With HSE06-D3(BJ)//r²SCAN+rVV10, we obtain for the reaction Ga(C2H5)3(g) → Ga(C2H5)2* + C2H5* (dissociative adsorption; Ga(C2H5)2 goes to the P atom and C2H5 to the In atom) at the two atoms of one dimer (bare In and bare P) on clean mixed-dimer InP(001)-(2×4) surface (cell cross-section 2.77 nm² parallel to the surface) (remark: not checked against measurements) a reactant adsorption energy (negative if bound) of -1.27 eV and a reaction energy relative to the separated reactants of -1.58 eV.
Calculations on the etch step H2O2(g) → H2O (near the surface, with no covalent bond to it) + O (on its neighbour Si), with the surface's Si-Si parted (the first reaction of H2O2 near the C-Si dimer bond of (*Si)2(*SiH)CH; C in place of the reacting Si atom) on Si(100)-(2×1):H with one H on each dimer atom (simulation cell with a 1.18 nm² cross-section parallel to the surface) with rev-vdW-DF2//r²SCAN+rVV10 (remark: not checked against measurements) yield a reactant adsorption energy before reaction (negative means binding) of -0.35 eV and a reaction energy from the separated reactants to the product of -2.17 eV.
With r²SCAN+rVV10, we obtain for the reaction GeH4(g) → GeH3* + H* (dissociative adsorption; GeH3 goes to the Si atom and H to the Ge atom) at two bonded surface atoms (bare Si and bare Ge) on Si(110) surface with all other surface sites capped by H (cell cross-section 1.25 nm² parallel to the surface) (remark: not checked against measurements) a reactant adsorption energy (negative if bound) of -0.38 eV and a reaction energy relative to the separated reactants, product at the best site found of -2.20 eV.
With HSE06-D3(BJ)//r²SCAN+rVV10, we obtain for the reaction AsH3(g) → AsH2* + H* (dissociative adsorption) at the two atoms of one dimer (bare Si and bare Si) on clean Si(001)-2×1, with one Sb atom in the nearest like top site that isn't bonded to the site (2.36 nm² cell) (remark: not checked against measurements) a reactant adsorption energy (negative if bound) of -1.16 eV and a reaction energy relative to the separated reactants of -2.67 eV.
With r²SCAN+rVV10, we obtain for the reaction SiCl2(g) + H* → SiHCl2* (insertion in a surface bond) at a surface Ge atom on hydrogen-passivated germanium (001) surface with 2×1 periodicity (cell cross-section 2.56 nm² parallel to the surface) (remark: not checked against measurements) a reactant adsorption energy (negative if bound) of -0.73 eV and a reaction energy relative to the separated reactants of -2.20 eV.
Calculations on the etch step (*O)2SiF2 + FNO(g) → (*O)SiF3 + *ONO (FNO breaking the Si-O back bond) on α-quartz SiO2(0001) with 9.7 geminal silanols per nm² (1.44 nm² cell) with HSE06-D3(BJ)//r²SCAN+rVV10 (remark: not checked against measurements) yield an E_ads of the reactant (negative if bound) of -0.32 eV, a reaction energy from separated reactants to product of 0.58 eV and a reaction energy at the most favourable site found (product relative to separated reactants) of 0.49 eV.
With RPBE//r²SCAN+rVV10, we obtain for the reaction Hf-N-H* + SiH2Cl2 → Hf-N-SiH2Cl* + HCl (next cycle's ligand exchange; following N-H* + HfCl4 → N-HfCl3* + HCl and then N-HfCl3* + NH3 → N-HfCl2(NH2)* + HCl and then N-HfCl2(NH2)* + NH3 → N-HfCl(NH2)2* + HCl and then N-HfCl(NH2)2* + NH3 → N-Hf(NH2)3* + HCl; the grafted Hf is bonded to one N and two NH2 of the surface) on β-Si3N4(0001) surface with 6.0 NH2/nm² and 6.0 NH/nm² (cell cross-section 1.50 nm² parallel to the surface) (remark: not checked against measurements) a reactant adsorption energy (negative if bound) of -0.83 eV and an energy of the separated products relative to the separated reactants, at the best site found of 0.05 eV.
Calculations on the reaction InCH3(g) + H* → InH(CH3)* (insertion in a surface bond) at a surface P atom on H-covered 2×2 In0.5Ga0.5P(001) surface (one hydrogen atom per dimer, 1.28 nm² surface cell) with rev-vdW-DF2//r²SCAN+rVV10 (remark: not checked against measurements; one random arrangement of the alloy) yield a reactant adsorption energy (negative if bound) of -0.74 eV and a reaction energy relative to the separated reactants of -0.97 eV.